First-principles data

At the r2SCAN with HSE06 band edges level, the W vacancy (VW) in tetragonal calcium tungstate (I41/a) shows a (2+/+) double donor level below the conduction band of 5.15 eV, a (-/2-) double acceptor level above the valence band of 3.30 eV, a (-/2-) double acceptor level below the conduction band of 2.38 eV, a (2-/3-) triple acceptor level above the valence band of 3.57 eV and a (2-/3-) triple acceptor level below the conduction band of 2.12 eV.
According to r2SCAN with HSE06 band edges, a Zn interstitial (Zn_i) in anatase titanium dioxide (I41/amd) (remark: further charges may be stable) has a (2+/+) double donor level below the conduction band of 0.02 eV and a (+/0) donor level below the conduction band of 0.00 eV.